Computed values

Within LDA, neutral S on the Mo site (S_{Mo}) (next to 6 Se) in MoSeS (P-3m1) (36-atom cell, from the pure elements) (remark: doubtful: it includes the strain energy of another functional's geometry) is found to have a ΔEf of 4.68 eV.
A neutral Ni vacancy (V_{Ni}) (site 2 of 2) in PdNiGeSi (Pm) (32-atom cell, from the pure elements) was studied in PET-OMat-S (machine-learned potential), where its ΔEf equals 1.28 eV.
Within SevenNet-0 (machine-learned potential), a neutral Hf vacancy (site 1 of 3) in TiHf3C3N (R3m) (32-atom cell, from the pure elements) is found to have a ΔEf of 6.55 eV.
Within PBE+rVV10L, a neutral K vacancy (V_{K}) in monoclinic KO3Cl (40-atom cell, from the pure elements) (remark: doubtful: it includes the strain energy of another functional's geometry) is found to have a ΔEf of 5.55 eV.
A neutral Cu interstitial defect (Cu_{i}) in GaAl6As5Sb2 (Cm) (42-atom cell, from the pure elements) was studied in PW91 (remark: doubtful: it includes the strain energy of another functional's geometry), where its ΔEf equals 1.59 eV.
Within PBEsol, a neutral O vacancy (V_{O}) in Ni2GeO4 (Fd-3m) (28-atom cell, from the pure elements) (remark: doubtful) is found to have a ΔEf of 3.28 eV.
Within PET-MAD-S 1.6 (machine-learned potential), neutral Ta on the Nb site (Ta_{Nb}) in TaNbC (C2/m) (under +1.5% of biaxial strain in the (11-20) plane, 24-atom cell, from the pure elements) is found to have a ΔEf of -0.12 eV.
Within MACE-MPA-0 (machine-learned potential), a neutral Ge vacancy (V_{Ge}) (site 2 of 3) in Sn2Ge3Si7 (P3m1) (36-atom cell, from the pure elements) is found to have a ΔEf of 2.69 eV.
Neutral Ru on the Si site (Ru_{Si}) in FeSi-type RuSi (32-atom cell, Si-rich) was studied in PET-OMat-S (machine-learned potential), where its ΔEf equals 3.92 eV.
A neutral Sn vacancy (V_{Sn}) in a sheet of SnBiSbTe4 (28-atom cell, from the pure elements) was studied in PBEsol (remark: doubtful: it includes the strain energy of another functional's geometry), where its ΔEf equals 1.65 eV.
Within PBEsol, a neutral C interstitial defect (C_{i}) in TiMo6 (P-1) (28-atom cell, Ti-rich) is found to have a ΔEf of 0.78 eV.
Within PET-MAD-S 1.6 (machine-learned potential), a neutral Au vacancy (V_{Au}) (6-fold site) in Au2S3I (R-3m) (24-atom cell, from the pure elements) is found to have a ΔEf of -0.27 eV.
A neutral Sb-on-P antisite in In4PAsSb2 (P3m1) (under -0.75% of biaxial strain in the (0001) plane (on the ordered crystal's own axes), 32-atom cell, from the pure elements) was studied in MACE-MPA-0 (machine-learned potential), where its ΔEf equals 0.35 eV.
A neutral K vacancy (V_{K}) in ordered KTa0.5Nb0.5O3 (P4/mmm) (40-atom cell, from the pure elements) was studied in r2SCAN (remark: doubtful: the cell isn't fully relaxed), where its ΔEf equals 4.90 eV.
Within PET-OMAD-S (machine-learned potential), a neutral P vacancy (V_{P}) in GaP (R-3m) (under +0.75% of biaxial strain in the (0001) plane, 28-atom cell, Ga-rich) is found to have a ΔEf of 1.90 eV.
Neutral Si on the C site (Si_{C}) (next to 1 Hf and 3 Si) in HfSiC2 (P63mc) (32-atom cell, from the pure elements) was studied in MACE-MPA-0 (machine-learned potential) (remark: doubtful: it relaxed to a cell whose proportions differ from the given one's by over 8%), where its ΔEf equals 0.63 eV.